Simulation summary

| Compound | Symmetry | Case | Method | Remark | Result |
|---|---|---|---|---|---|
| infinite-layer SrCuO2 | - | Pb incorporated on the Sr sublattice, 1 in 8 | PBEsol+SOC | - | electronic density of states near the Fermi level (within about 0.4 eV) 0.274 states/eV per atom |
| monoclinic Cd2Hg3Se3Te2 | Cm, no. 8 | Cl incorporated on the Se sublattice (site 3 of 3), 1 in 9 | AM05 | doubtful: it includes the strain energy of another functional's geometry | energy of substitution -0.21 eV |
| monoclinic Mg2Ga2Al3 | C2/m, no. 12 | In incorporated on the Ga sublattice, 1 in 8 | PBEsol | - | electronic density of states near the Fermi level (within about 0.4 eV) 0.313 states/eV per atom |
| MgSc3Fe2 | P4/mmm | (110) surface, 8.8 Å film | PBEsol | - | magnetic moment per atom 0.33 μB per atom |
| MnP-type PdSi | Pnma, no. 62 | - | HSE06 | - | electronic density of states near the Fermi level (within about 0.4 eV) 0.223 states/eV per atom |
| tetragonal Zr2Ag | I4/mmm, no. 139 | Au incorporated on the Ag sublattice, 1 in 9 | r2SCAN | - | a-axis lattice constant 3.270 Å; c lattice constant 11.94 Å; average bond length at the dopant site (12 nearest neighbors) 3.104 Å; ΔV_atom/V_atom -0.143 % |
| monoclinic Ti3InN(010) surface | C2/m, no. 12 | 6.2 Å film | PBEsol | - | electronic density of states near the Fermi level (within about 0.2 eV) 0.994 states/eV per atom |
| orthorhombic Mn2Co3Al(100) surface | Cmmm, no. 65 | 7.9 Å film | r2SCAN+rVV10 | - | electron work function 4.57 eV |
| orthorhombic Sn3Si6C(100) surface | Imm2, no. 44 | 7.8 Å film | MS-B86bl | doubtful: it includes the strain energy of another functional's geometry | surface energy σ 0.73 J/m2 |
| CsCl-type CoGa | - | - | HSE06 | - | electronic density of states near the Fermi level (within about 0.4 eV) 0.348 states/eV per atom |
| CsKSiF2Br2Cl2 | F222 | - | HSE06 | - | volume per atom 29.1 Å^3/atom |
| Sr2PdNi3As4 | P-4m2 | neutral Ni vacancy (4-fold site), 30-atom cell, from the pure elements | HSE06 | doubtful: it includes the strain energy of another functional's geometry | formation energy E_f 0.45 eV |
| orthorhombic LuSBr | Pmmn, no. 59 | Cl incorporated on the S sublattice, 1 in 8 | HSE06+D3(BJ) | - | computed largest energy gap near the Fermi level 3.643 eV; computed occupied-unoccupied gap 0.000 eV |
| cubic Ta3Al2C | P4_132, no. 213 | Hf incorporated on the Ta sublattice, 1 in 12 | PBEsol | - | energy of substitution -0.17 eV |
| tetragonal ZnSnSb2 | I-42d, no. 122 | Nb incorporated on the Sn sublattice, 1 in 8 | r2SCAN+D3(BJ) | - | computed occupied-unoccupied gap 0.000 eV |
| cubic FeF2 | Pa-3, no. 205 | - | r2SCAN | - | computed occupied-unoccupied gap 0.000 eV |
| trigonal Zn6S3Se2Te | P3m1, no. 156 | neutral Te-on-Zn antisite (site 4 of 6), 36-atom cell, from the pure elements | r2SCAN+D3(BJ) | - | formation energy E_f 3.94 eV |
| tetragonal Sc4TiIn5 | P4/mmm, no. 123 | - | r2SCAN | doubtful: two programs disagree under PBEsol | electronic density of states near the Fermi level (within about 0.2 eV) 0.558 states/eV per atom |
| CuB2C8N8 | - | nanosheet | r2SCAN | - | ionization potential 9.04 eV |
| triclinic Ag8Cu(001) surface | P-1, no. 2 | 6.1 Å film | HSE06 | doubtful: it includes the strain energy of another functional's geometry | surface energy σ 0.96 J/m2 |
| orthorhombic Fr2Ni3S4 | Fmmm, no. 69 | neutral Fr vacancy, 36-atom cell | r2SCAN | - | average outward breathing displacement of the defect's nearest neighbours -0.037 Å; maximum displacement of a host atom from its unrelaxed position 0.382 Å |
| cubic Zr3TiNi4Ge4 | P-43m, no. 215 | - | PBEsol | - | electron effective mass m* 0.71 m_0 |
| tetragonal La3V2N6(101) surface | I4/mmm, no. 139 | 11.4 Å film | r2SCAN+SOC | - | electronic density of states near the Fermi level (within about 0.2 eV) 0.267 states/eV per atom |
| orthorhombic Ag6NiRh2Au3 | Cmmm, no. 65 | - | AM05 | doubtful: it includes the strain energy of another functional's geometry | E_f 0.16 eV per atom |
| tetragonal YFe2BSi(100) surface | I4mm, no. 107 | 3.7 Å film | HSE06 | doubtful | spin polarisation of the electronic states near the Fermi level -20.11 % |
| trigonal Sn3Br2I4 | P-3m1, no. 164 | Se incorporated on the Br sublattice, 25% Se | r2SCAN+rVV10 | - | a-axis lattice constant 4.344 Å; c lattice constant 20.56 Å; average bond length at the dopant site (3 nearest neighbors) 2.823 Å; ΔV_atom/V_atom -2.927 % |
| triclinic Ge4Zn2O4BrCl3 | P1, no. 1 | - | r2SCAN+rVV10 | - | mass per unit volume 4.497 g cm⁻³; mean distance to the closest neighbouring atom 2.128 Å; a-axis lattice constant 6.103 Å; cell length b 6.579 Å; c lattice constant 6.840 Å; mean Cl–neighbor distance (2 nearest neighbors) 2.436 Å |
| tetragonal La2Pd4Ge3Si | P-4m2, no. 115 | neutral Ge vacancy (5-fold site), 30-atom cell | HSE12s | - | electronic density of states near the Fermi level (within about 0.4 eV) 0.432 states/eV per atom |
| tetragonal NbIr2Rh | P4/mmm, no. 123 | Ta incorporated on the Nb sublattice, 25% Ta | r2SCAN | - | a-axis lattice constant 3.895 Å; c lattice constant 3.873 Å; average bond length at the dopant site (12 nearest neighbors) 2.749 Å; ΔV_atom/V_atom -0.037 % |
| Ba2PN3 | P-1 | (001) surface, 6.3 Å film | HISS+SOC | - | computed minimum direct energy gap 1.374 eV |
| orthorhombic Sr2TaNO3 | Cmcm, no. 63 | - | SevenNet-0 (machine-learned potential) | - | G_VRH 60.90 GPa; Hill Young's modulus EH 154.7 GPa; νH 0.270 |
| Ti3C2Si MAX phase | - | Nb incorporated on the Si sublattice, 1 in 8 | SG4 | - | electronic density of states near the Fermi level (within about 0.4 eV) 0.365 states/eV per atom |